Simulation summary

Q: What does PBEsol give for Cd4MgS3TeSe (space group Cm)?
A: The enthalpy of mixing ΔH$_{mix}$ from the Cm end members Cd$_{4}$MgS$_{3}$Te$_{2}$ and Cd$_{4}$MgS$_{3}$Se$_{2}$ is 6.523 meV/atom.